Simulation summary

We ran HSE06 on r2SCAN geometries on an O atom (bonded to 1 Ga and 3 Zn; 2.98 Å from the defect) at an O vacancy (charge +2; the missing O was bonded to 1 In and 3 Zn; nearest metals Zn at 1.8 Å, Zn at 2.0 Å, Zn at 2.2 Å, In at 2.4 Å and Ga at 3.5 Å) in amorphous In-Ga-Zn oxide (In:Ga:Zn = 1:1:4) (remark: such values missed their lab check; a learned potential made the glass) and found that its quadrupole coupling C_Q of ¹⁷O is -2.42 MHz. We ran LDA on Zr-site co-substituted BaZrO3 perovskite (1 Mg + 1 W, 8-f.u. cell) (stress-free C2/m structure, most stable ordering found, pseudocubic frame with a ≤ b ≤ c) (remark: the same calculation in PBEsol on the r2SCAN+rVV10 structure missed its lab check) and found that its optical permittivity along a is 4.96, its optical permittivity along b is 4.96 and its optical permittivity along c is 4.94. When an extra Au atom in fluorosilicate glass (SiOF) with 7% F (charge -1, Fermi level at mid-gap, mean over cells' lowest sites) is calculated with r2SCAN (remark: not checked against measurements; the glass is a bond-switching model), the solution energy (against bulk Au) is 3.78 eV and the solution energy (against a free Au atom) is 0.35 eV. When a V_N-O_N pair in beta-Si3N4 (#176) (on N bonded to 3 Si at 1.73 Å on average and N bonded to 3 Si at 1.74 Å on average, magnetization 1 μB per cell at charge +1 and 0 μB per cell at charge 0) is calculated with DD-r2SCAN (remark: one charge is never the lowest (negative U)), the mass-weighted displacement ΔQ between the charge states (+1/0) is 1.72 amu^½ Å and the largest displacement of an atom between the charge states (+1/0) is 0.18 Å. When a Si vacancy with added H near the interface of HfO2 on Si(001) (in the silicon, 3.1 Å away from interface 1 with HfO2, top (001) face) is calculated with r2SCAN (remark: one site in one model; includes a wider rearrangement of the stack; its rebonding leaves an atom further out short of a bond; the passivant doesn't stay bonded at the defect; its depth differs with its charge; not checked against measurements), the binding energy (positive if bound) relative to interstitial H 7.9 Å into the Si (Fermi level at the VBM of Si) is 1.76 eV. We ran rev-vdW-DF2 on the WO(OH)Cl2 + H → WOCl2 + H2O reaction with all species adsorbed on W(110) (remark: this method puts whole depositions too far uphill) and found that its reaction energy (each species adsorbed separately) is 1.22 eV. We ran r2SCAN+rVV10 with HSE06 band edges on Ir_As in monoclinic As2Se3 (#14) (4e Wyckoff site, 3 Se neighbours, mean distance 2.43 Å) (remark: a lower state may be missing; a charge may not be stable; a further charge may be stable) and found that its lowest stable charge is -3 e. We ran r2SCAN+rVV10 on polar orthorhombic (Pca21) ZrO2 ((011) film at -3% biaxial strain, uniform polarization reversal with the polar and spacer layers swapping roles) and found that its mean travel of the anions relative to the cations is 0.609 Å and its effective charge of an anion over its travel is -2.01 e. When an O atom (bonded to 3 In; 3.42 Å from the defect) at interstitial H (charge +1; as a hydroxyl; nearest metals Zn at 2.5 Å, In at 2.6 Å, In at 2.6 Å, In at 3.3 Å and Zn at 3.4 Å) in a-InGaZnO (In:Ga:Zn = 4:1:1) is calculated with HSE06 on r2SCAN geometries (remark: such values missed their lab check; a learned potential made the glass), the quadrupole coupling C_Q of ¹⁷O is 4.00 MHz. We ran r2SCAN molecular dynamics on one impact of a neutral 25 eV Ar atom on bare amorphous InGaZnO4 (incidence angle 0° from the normal, aiming point displaced 0.1 Å from the centre of the widest gap between the outermost atoms, closest approach of the incident line 1.13 Å to O 1.8 Å down and 1.83 Å to Zn 2.4 Å down from the top, substrate temperature 0 K, depths taken below the uppermost host atom, with negative values above it) (remark: the total energy wasn't well conserved; one trajectory, not a mean; a learned potential made the glass) and found that its kinetic energy of the projectile (at 1.2 fs) is 25.02 eV, its kinetic energy of the projectile (at 7.1 fs) is 24.87 eV, its kinetic energy of the projectile (at 13.1 fs) is 23.61 eV, its kinetic energy of the projectile (at 19.4 fs) is 19.02 eV, its kinetic energy of the projectile (at 26.6 fs) is 14.42 eV and its kinetic energy of the projectile (at 34.2 fs) is 11.86 eV. When a free-standing [100] NW (diameter 0.83 nm) of ZrSi2 (#63) (12 atoms/cell, cell formula Zr4Si8, 300 K, I ∥ wire axis, site-projected within atomic spheres) is calculated with r2SCAN (remark: partly reconstructed from the ideal cut), the share of the ballistic conductance (on the undercoordinated atoms) is 96.0 %. When SiH3N(CH3)2 adsorbed on the Si-terminated (111) face of CoSi2 after preadsorption of 1.8 PF3 species per nm² (slab area 1.12 × 10⁻¹⁴ cm² per cell) is calculated with rev-vdW-DF2 (remark: this method missed its lab check on clean surfaces), the adsorption energy (negative if bound) is -0.87 eV and the change in adsorption energy from the clean surface (positive if weaker) is 0.13 eV. We ran DD-PBE0 on HSE06 geometries on a Ti_Si-O_C pair in 4H-SiC (4H polytype, charge -1, spin 1/2, on the hexagonal site of C and the quasi-cubic site of Si, about Cs symmetry, nucleus: Si with 4 C at 1.85 to 1.89 Å, 2.93 Å from the atom with the most spin, mean of 2 alike) (remark: the isotropic part lacks core polarization) and found that its isotropic ²⁹Si hyperfine coupling a is -23.2 MHz and its axial ²⁹Si hyperfine coupling b (A∥ = a + 2b) is -0.77 MHz. We ran HSE06 on r2SCAN+rVV10 geometries on polar orthorhombic (Pca21) Hf0.5Zr0.5O2 with Sr on 6.25% of the cation sites and compensating vacancies on 3.12% of the O sites ((111) film at 0% biaxial strain, one quasi-random Hf15Zr15Sr2O62 cell, uniform polarization reversal through the tetragonal structure) (remark: not checked against measurements; the tetragonal structure is distorted; the reversed state isn't stable) and found that its barrier to reach the tetragonal phase is 34.3 meV per formula unit. When the gas-phase dissociative electron attachment e⁻ + Co(CO)(NO)(NMe3) → Co(CO)(NMe3) + NO⁻ is calculated with r2SCAN-D4//ωB97X-D3(BJ) (remark: not checked against measurements), the thermochemical threshold energy at 0 K is 2.04 eV. We ran binary-encounter-Bethe (BEB) theory on G0W0 levels//ωB97X-D3(BJ) on gaseous ZnMe(NHtBu) (name: (tert-butylamido)(methyl)zinc) (remark: not checked against measurements) and found that its total electron-impact ionization cross section at 10 eV is 0.318 Å², its total electron-impact ionization cross section at 12 eV is 0.912 Å², its total electron-impact ionization cross section at 15 eV is 2.92 Å², its total electron-impact ionization cross section at 20 eV is 7.27 Å², its total electron-impact ionization cross section at 30 eV is 13.6 Å² and its total electron-impact ionization cross section at 50 eV is 19.0 Å². When an O atom (neighbours Zn at 1.92 Å (which has 4 O), In at 2.05 Å (5 O), In at 2.12 Å (5 O); 2.47 Å from the defect) at an O vacancy (charge +2; the missing O was bonded to 3 In; nearest metals In at 2.2 Å, In at 2.4 Å, In at 2.7 Å, Zn at 2.9 Å and In at 3.4 Å) in amorphous ternary oxide containing indium and zinc in a mole ratio of 5 to 1 (broadened by 1 eV, energy scale aligned to the experimental peak of ZnO) is calculated with r2SCAN with half a core hole (remark: not checked against measurements; a learned potential made the glass), the peak cross-section of the O K-edge absorption (1st of 3 peaks) is 0.98 Mb, the peak cross-section of the O K-edge absorption (2nd of 3 peaks) is 0.60 Mb and the peak cross-section of the O K-edge absorption (3rd of 3 peaks) is 0.61 Mb. We ran r2SCAN+rVV10//rev-vdW-DF2 on the dissociation of adsorbed N2H4 into 2 adsorbed NH2 on Ir(111) with 2.9 preadsorbed PF3 per nm² (slab area 1.03 × 10⁻¹⁴ cm² per cell) (remark: not checked against measurements) and found that its reaction energy (each species adsorbed separately) is -1.12 eV. We ran HISS on a V_Ga-Ca_Ga pair in monoclinic Ga2O3 (on Ga bonded to 4 O at 1.84 Å on average and Ga bonded to 6 O at 2.00 Å on average, magnetization 2 μB per cell at charge 0 and 1 μB per cell at charge -1) (remark: the same atoms are lower as another defect; the host also self-traps holes; such barriers missed their lab check, and real ones can be far lower) and found that its Marcus capture barrier (hole capture at charge -1) is 0.16 eV. We ran LDA on tetragonal (P42/nmc) HfO2 with Sr on 3.12% of the cation sites, compensating vacancies on 1.56% of the O sites and uncompensated vacancies on 3.12% of the O sites (stress-free, one quasi-random Hf31SrO61 cell) (remark: not checked against measurements; the tetragonal cell is distorted, and is tetragonal only on average) and found that its shortest edge of the pseudocubic cell is 5.029 Å, its middle edge of the pseudocubic cell is 5.036 Å and its longest edge of the pseudocubic cell is 5.082 Å. We ran r2SCAN with half a core hole on an O atom (neighbours Zn at 1.87 Å (which has 4 O), Zn at 1.97 Å (4 O), Zn at 2.03 Å (4 O), In at 2.23 Å (5 O); 3.72 Å from the defect) at an O vacancy (charge +2; the missing O was bonded to 1 In and 3 Zn; nearest metals Zn at 2.0 Å, Zn at 2.0 Å, In at 2.4 Å, Zn at 2.5 Å and Zn at 2.9 Å) in a-InGaZnO (In:Ga:Zn = 1:3:6) (remark: such values missed their lab check; a learned potential made the glass) and found that its shift of the onset of the O K-edge absorption (relative to the same atom without the defect) is 0.07 eV and its shift of the centroid of the O K-edge absorption (relative to the same atom without the defect) is 0.04 eV. We ran r2SCAN+rVV10//rev-vdW-DF2 on the bond-breaking step CH3CH2I* → CH3CHI* + hydrogen adatom on rhodium (111) with a preadsorbed CO density of 9.9 nm⁻² (slab area 1.01 × 10⁻¹⁴ cm² per cell) (remark: the same calculation in rev-vdW-DF2 missed its lab check on clean surfaces' barriers; the slab's lower magnetic state isn't used; the clean surface's value is doubtful) and found that its energy of the transition state less that on the clean surface, both relative to the gas is 1.32 eV. When H_O (one H on an O site) in amorphous In-Sn-Zn oxide with In:Sn:Zn = 1:1:1 is calculated with r2SCAN (remark: a learned potential made the glass; not checked against measurements), the standard deviation over sites of the reaction energy per H of filling the vacancy from H2 gas (charge 0 when empty and +1 when filled, Fermi level at the conduction band minimum) is 0.37 eV and the standard deviation over sites of the reaction energy per H of filling the vacancy from H2 gas (charge +2 when empty and +1 when filled, Fermi level at the conduction band minimum) is 0.45 eV. We ran HISS on B_Ge in α-quartz GeO2 (#152) (total magnetization (μB): 2 for q = +1, 1 for q = 0, metastable minimum for q = +1) (remark: the same atoms are lower as another defect) and found that its mass-weighted displacement ΔQ between the charge states (+1/0) is 2.97 amu^½ Å and its largest displacement of an atom between the charge states (+1/0) is 0.24 Å. We ran transition-state theory on HSE06-D3(BJ)//r2SCAN+rVV10 on the ligand transfer F* + SiCl2(CH3)2 → Cl* + SiFCl(CH3)2, which hands Cl to a top Al atom (originally bonded to 5 F) on alpha-AlF3(11-20) (periodic surface cell, 1.39 nm² in area) (remark: r2SCAN+rVV10 missed its lab check on barriers; the products lie above the transition state) and found that its log10 of the rate of crossing the barrier in s⁻¹ (from the gas at 1 Torr, per free site, 250 °C) is 3.7, its log10 of the rate of crossing the barrier in s⁻¹ (from the gas at 1 Torr, per free site, 350 °C) is 3.0, its log10 of the rate constant of crossing the barrier in s⁻¹ (from the adsorbed state, 150 °C) is 5.5, its log10 of the rate constant of crossing the barrier in s⁻¹ (from the adsorbed state, 250 °C) is 6.7 and its log10 of the rate constant of crossing the barrier in s⁻¹ (from the adsorbed state, 350 °C) is 7.6. When the reaction Ru(CH2CHCHCH2)(PhEt)* → Ru(CH2CHCHCH)(PhEt)* + H* on Ru(0001) precovered with 7.5 NH per nm² (1.59 nm² cell, PhEt: ethylbenzene) is calculated with optB88-vdW//rev-vdW-DF2 (remark: the same calculation in rev-vdW-DF2 missed its lab check on clean surfaces' barriers; the layer has a lower arrangement that the search missed; the barrier may be far too high, as the path may not begin at the reactant's lowest pose), the energy of the transition state less that on the clean surface, both relative to the gas is 2.53 eV. When an intermediate of the gas-phase protolysis PtH(CH3)(cod) + H2 → PtH2(cod) + CH4 (singlet, whose only reacting bonds are the old Pt-C and the new Pt-H; cod: 1,5-cyclooctadiene) is calculated with ωB97M-V//ωB97X-D3(BJ) (remark: not checked against measurements), the enthalpy at 298 K relative to the separated reactants is 31.2 kJ/mol. We ran rev-vdW-DF2 on an ordered monolayer of the carboxylic acid C13H26O2 (R-COOH → RCOO* + H*, R = dodecyl, H* on a surface anion) on bare tetragonal SrTiO3(001), TiO2-ended (surface density 4.95 molecules per nm², 3 in each cell) (remark: this kind of calculation missed its lab check; such tilts were far too large) and found that its mean tilt of the tails from the surface normal is 31.3 degrees. We ran HSE06 on Cd_Be in alpha-BeO and found that its highest stable charge is 1 e and its lowest stable charge is -2 e. We ran rev-vdW-DF2 on the band of the bend of OH bonded to three La (mixed with the antisymmetric La-O stretch of O bonded to Hf and three La; skeletal bend at La bonded to eight O; the 4th highest in wavenumber of 4 such; one mode per cell) at the reacting site before the step O-H* + O-HfCl3* → (O)2HfCl2* + HCl (earlier: HfCl4 binds at O-H and loses Cl as HCl) on hydroxylated hexagonal La2O3(0001), with 10.0 OH per nm² (1.2 nm² cell) (remark: such values missed their lab check in r2SCAN+rVV10; one of several forms of this termination; less sure, as it couples to atoms that were held) and found that its harmonic wavenumber is 412 cm-1. When an ordered monolayer of the carboxylic acid C19H38O2 (R-COOH → RCOO* + H*, R = octadecyl, H* on a surface anion) on clean GaN(10-10) (surface density 4.06 molecules per nm², 2 in each cell) is calculated with BEEF-vdW on rev-vdW-DF2 geometries (remark: not checked against measurements), the reaction energy per molecule (from the uncoated surface and the gas, negative if favourable) is -4.07 eV. When the N_Si–H complex near the Si(001)/Si3N4 interface (in the silicon, 4.3 Å away from interface 1) is calculated with HSE06 (remark: one site in one model; this method missed its lab check), the isotropic Si-29 hyperfine coupling of the atom with the most spin (charge state +1) is -154.7 MHz.